Calculations on In substituting for Si (site 2 of 3) in GeSi5C5Sn [R3] (1 in 10) with PBE+D3 (remark: doubtful: it includes the strain energy of another functional's geometry) yield a substitution energy of 3.36 eV.